When the (10-10) surface plane of Ti2GaN MAX phase (7.7 Å film) is calculated with DFT-PBEsol, the density of states within about 0.2 eV of the Fermi level is 0.749 states/eV per atom.